First-principles data

Q: What does PBE0-D3(BJ)//ωB97X-D3(BJ) give for the reactant complex of the gas-phase oxygen transfer Cu(hfac) + N2O → CuO(hfac) + N2 (singlet; hfac: hexafluoroacetylacetonate) (remark: not checked against measurements)?
A: The H − H(separated reactants) at 298 K is -77.1 kJ/mol.

Task: estimate the PBE0-D3(BJ)//ωB97X-D3(BJ) result for the reactant complex of the gas-phase abstraction GaF3 + SiCl3 → GaF2 + SiCl3F (doublet) (remark: not checked against measurements).
Answer: H − H(separated reactants) at 298 K -49.2 kJ/mol

Q: What does r2SCAN-D4//ωB97X-D3(BJ) give for the prereaction complex for gas-phase formation of MoH(C₆H₆)Cl(CO)₂ from Mo(C₆H₆)(CO)₂ and HCl by oxidative addition (OA) (singlet) (remark: not checked against measurements)?
A: The H − H(separated reactants) at 298 K is -61.3 kJ/mol.

Task: estimate the ωB97M-V//ωB97X-D3(BJ) result for the product complex of the gas-phase ligand exchange V(N(CH3)2)4 + AlCl3 → V(N(CH3)2)3Cl + Al(N(CH3)2)Cl2 (doublet) (remark: not checked against measurements).
Answer: H − H(separated reactants) at 298 K -188.4 kJ/mol

Q: What does PBE0-D3(BJ)//ωB97X-D3(BJ) give for the reactant-side complex (gas-phase protolysis, Hf(CH₃O)₃F + CH₃OH → Hf(CH₃O)₄ + HF) (singlet) (remark: not checked against measurements)?
A: The H − H(separated reactants) at 298 K is -52.5 kJ/mol.

Task: estimate the PBE0-D3(BJ)//ωB97X-D3(BJ) result for the reactant complex of the gas-phase abstraction SnCl2 + SiCl3 → SnCl + SiCl4 (doublet) (remark: not checked against measurements).
Answer: H − H(separated reactants) at 298 K -79.0 kJ/mol

Task: estimate the PW6B95-D3(BJ)//ωB97X-D3(BJ) result for the reactant complex of the gas-phase oxidative addition Ru(dmbd)(CO)2 + HF → RuH(dmbd)F(CO)2 (singlet; dmbd: 2,3-dimethylbutadiene) (remark: not checked against measurements).
Answer: H − H(separated reactants) at 298 K -22.4 kJ/mol

Q: What does PW6B95-D3(BJ)//ωB97X-D3(BJ) give for the reactant complex of the gas-phase ligand exchange Ni(tmeda)Cl2 + Al(C2H5)3 → Ni(tmeda)(C2H5)Cl + Al(C2H5)2Cl (triplet; tmeda: tetramethylethylenediamine) (remark: not checked against measurements)?
A: The H − H(separated reactants) at 298 K is -101.6 kJ/mol.